{"compound": "melt-quenched amorphous InGaZnO4 (quench rate 270 K/ps)", "system": "Zn atom (bonded to 3 O; to 4 O without the defect; 3.02 Å from the defect) at an O vacancy (charge +2; the missing O was bonded to 1 In, 1 Ga and 2 Zn; nearest metals In at 2.4 Å, Zn at 2.4 Å, Ga at 2.6 Å, Zn at 3.0 Å and Zn at 3.2 Å)", "method": "HSE06 on r2SCAN geometries", "remark": "such values missed their lab check; a learned potential made the glass", "⁶⁷Zn C_Q [MHz]": 52.7}
{"compound": "Gd- and Nb-codoped o-ZrO2 (Pca2₁), Gd at 6.25% and Nb at 6.25% of the cation sublattice", "system": "no applied stress, one SQS realization with cell contents Zr28Gd2Nb2O64", "method": "r2SCAN+rVV10", "mean net Bader charge of Gd [e]": 2.21, "mean net Bader charge of Zr [e]": 2.69, "mean net Bader charge of Nb [e]": 2.88, "mean net Bader charge of O [e]": -1.33}
{"compound": "a free-standing (001) film of 8 cation layers cut from non-polar orthorhombic (Pbcn) HfO2", "system": "indexed on a 4.9 × 5.7 × 5.2 Å cell, bare", "method": "r2SCAN+rVV10", "remark": "not checked against measurements", "average metal–oxygen bond distance for surface O bonded to 2 cations [Å]": 1.96, "avg. Bader charge of surface O (CN = 2) [e]": -1.26, "average metal–oxygen bond distance for surface O bonded to 3 cations [Å]": 2.14, "avg. Bader charge of surface O (CN = 3) [e]": -1.36}
{"compound": "gallium nitride", "space_group": "P63mc", "system": "ordered In-for-Ga substitution (1 per 2 Ga sites), B4 (wurtzite) lattice, electrically neutral P3m1 cell of GaInN2, layered ordering with all-In (0001) planes, [-12-10] shear deformation on (10-10), all other stresses held at zero", "method": "r2SCAN meta-GGA", "ΔV/V_0 at shear strain γ = 1.4% [%]": 0.0, "ΔV/V_0 at shear strain γ = 3.5% [%]": 0.0, "ΔV/V_0 at shear strain γ = 7% [%]": -0.1, "ΔV/V_0 at shear strain γ = 10.5% [%]": -0.3, "ΔV/V_0 at shear strain γ = 14% [%]": -0.5, "ΔV/V_0 at shear strain γ = 17.5% [%]": -0.9}
{"compound": "hydrogenated amorphous silicon carbide (a-SiC:H, 42 at.% H, Si40C44H60 cell)", "system": "reaction Si-C + H2 → Si-H + H-C of one molecule with one Si-C bond, at one 1.89 Å bond picked as typical, with the attacked Si bonded to 4 C, and the leaving C to 2 H and 2 Si at angles of 105°, 107° and 115° to the bond, before the molecule comes", "method": "r2SCAN+rVV10", "remark": "the glass is a bond-switching model", "Bader charge on the attacked Si atom [e]": 2.75, "q_Bader(leaving C) [e]": -1.40}
{"compound": "CH3N(C)CH* fragmentation step giving CH3NC* + CH* on an Ru(0001) slab", "method": "rev-vdW-DF2", "remark": "not checked against measurements", "ΔE of reaction with adsorbates at infinite separation [eV]": -0.71}
{"compound": "aqueous cleavage of the Si-H bond of Si(SiH3)(PH2)(OH)-H (a cluster model of silicon with phosphorus) by water", "system": "associative pathway in pure water, 3 extra explicit H2O", "method": "PBE0-D3(BJ)/SMD//B3LYP-D4", "remark": "this method missed its lab check", "overall free-energy barrier ΔG‡ (25 °C, largest climb from the reactants or any earlier minimum) [kJ/mol]": 86.3, "log10 of the Eyring rate constant per bond (s⁻¹) in pure water at 25 °C": -2.3}
{"compound": "single C-for-Ti substitution 3.8 Å under the mixed Si–Ti termination of Ti5Si3(0001)", "system": "off-site relaxation of C", "method": "rev-vdW-DF2", "remark": "this method missed its lab check on pure metals", "C-on-Ti formation energy E_form (chemical potentials: gas-phase CH4 − 2 H2 for C, elemental solid for Ti) [eV]": 5.01}
{"compound": "bare Al(111)", "system": "O atom (bonded to 2 H, and to Al of the surface) of intact adsorbed H2O, coverage 0.91 per nm²", "method": "r2SCAN+rVV10", "r(O-H) [Å]": 0.97, "d(O–Al_surf) [Å]": 2.09, "perpendicular height above the outermost heavy atom of the adsorbate-free substrate [Å]": 2.3}
{"compound": "diamond cubic Si", "space_group": "Fd-3m", "system": "Cl on Si's site, charge +2, spin 1/2, about C2v symmetry, nucleus: Si with 3 Si at 2.31 to 2.32 Å, with the most spin, mean of 2 alike", "method": "HSE06 hybrid DFT", "local spin population from Voronoi analysis [electrons]": 0.240, "s-orbital spin population in the atom's PAW sphere [electrons]": 0.007, "integrated p spin density inside the atomic PAW sphere [electrons]": 0.085}
{"compound": "C", "space_group": "Fd-3m", "system": "Be on C's site, charge -2, no free-carrier scattering", "method": "r2SCAN + T-matrix and Boltzmann transport", "remark": "this method missed its lab check on dopants that give free carriers", "number density of defects degrading the 300 K lattice thermal conductivity by 10% [cm⁻³]": 9.1e+18, "number density of defects degrading the 300 K lattice thermal conductivity by 50% [cm⁻³]": 1.6e+20}
{"compound": "pristine Mo(110)", "system": "surface Mo atom (bonded to 10 Mo, and to Cl of the adsorbate; level with the adsorbate-free surface's top heavy atom; one of 2 alike) beside intact adsorbed AlCl3, areal coverage of 0.89 per square nanometer", "method": "RPBE ΔSCF on r2SCAN+rVV10 geometries", "remark": "its lab check passed, but had no case like this; at best metastable, as a reacted form is lower", "Mo 3d5/2 core-level binding energy relative to E_F (calibrated against one experimental peak) [eV]": 227.74, "Mo 3d5/2 core-level shift with respect to the substrate line [eV]": -0.16}